First-principles data

MACE-MPA-0 (machine-learned potential) predicts that RhMnTiSi (F4̄3m) has a bulk modulus B_0 of 214 GPa.
MACE-MPA-0 (machine-learned potential) gives Nb₃CON (Imm2) (remark: doubtful: it relaxed to a cell whose proportions differ from the given one's by over 8%) a bulk modulus B_0 of 240 GPa.
PET-MAD-S 1.6 (machine-learned potential) predicts that Ti₆N (P3̄1m) has a bulk modulus B_0 of 124 GPa.
r2SCAN predicts that SnGeSi₄ (P3m1) has a bulk modulus B_0 of 78 GPa.